[PBEsol] YNi3Cu2 (space group P6/mmm), +0.75% biaxial strain in the (0001) plane (remark: without LO-TO splitting): top zone-centre optical mode = 320 cm⁻¹